First-principles data

one Hf adatom on a bare (010)-oriented NiSi surface (Pnma cell with its shortest axis along b) by r2SCAN+rVV10 (remark: a lower site may have been missed; the adatom is metastable, as it's lower once it enters or rearranges the surface; the thin slab distorts; the surface is metastable, as it has a lower form) -> minimum adatom–Si distance in the ground-state adsorption geometry 2.59 Å, height above the topmost atom of the clean surface at the most stable adsorption site 0.92 Å, Bader charge at the lowest-energy site 1.46 e, abs(μ_spin) on the adatom (Hirshfeld, lowest site) 0.00 Bohr magnetons